With r²SCAN, we obtain for a Zn atom (bonded to 4 O; 2.87 Å from the defect) at an O vacancy holding two H (charge 0; as two H on metals; the missing O was bonded to 2 In, 1 Ga and 1 Zn; nearest metals Ga at 1.7 Å, Zn at 2.0 Å, In at 2.2 Å, In at 2.6 Å and Zn at 3.3 Å) in a-InGaZnO4 (cooling rate 3 K/ps) (remark: such values missed their lab check; a learned potential made the glass) a ⁶⁷Zn NQCC (C_Q) of 17.4 MHz and an asymmetry parameter η of the electric field gradient tensor of 0.53.